When Cu₂SeTe₂ [C2/m, #12] (same cell size and shape as Ag₂Te₂Se) is calculated with HSE, the calculated band gap is 0.00 eV.

When MoPt2-type Pt₂V [Immm, #71] is calculated with GGA-PBEsol, the lowest optical phonon at the zone centre (negative if imaginary) is 109.9 cm⁻¹.

When Br₂ClHRb₄ [P2/m, #10] is calculated with r²SCAN, the volume is 37.1 Å³/atom.

When Ca₆O₈Pt [Fm3̄m, #225] is calculated with PET-OMat-S (machine-learned potential), the lowest optical phonon at the zone centre (negative if imaginary) is 135.3 cm⁻¹, the mean lattice thermal conductivity at 300 K is 9.755 W/(m K) and the mean lattice thermal conductivity at 300 K with a single isotope of each element is 9.860 W/(m K).

We ran GGA-PBEsol on BMgN₂Na [I4̄m2, #119] (remark: without LO-TO splitting) and found that its highest zone-center phonon is 1683 cm-1.

We ran PBEsol+D3 on CsGeO6I [P312] (remark: doubtful) and found that its hole mass (harmonic mean over directions) is 2.851 m_e.

When AlGaInPTe₃ [Cm, #8] is calculated with GGA-PBEsol, the bulk modulus is 40 GPa.

When Rb2HOCl [P21/m] is calculated with GGA-PBEsol, the calculated band gap is 3.59 eV.

We ran HSE on Pd₅Tl [Cmmm, #65] and found that its volume is 16.0 Å³/atom.

When Ga₂N₆ScY₃ [P3m1, #156] (same cell size and shape as ScIn₃Ga₂N₆) is calculated with GGA-PBEsol (remark: without LO-TO splitting), the highest zone-center phonon is 747 cm-1.

When BaCdPt₄ [F4̄3m, #216] is calculated with HSE, the Poisson's ratio (Hill average) is 0.341, the longitudinal speed of sound in a polycrystal is 3.703 km/s, the transverse speed of sound in a polycrystal is 1.817 km/s and the elastic Debye temperature is 225.9 K.

We ran GGA-PBEsol on AuBrRb₂ [R3̄m, #166] (remark: doubtful) and found that its hole mass (harmonic mean over directions) is 3.260 m_e.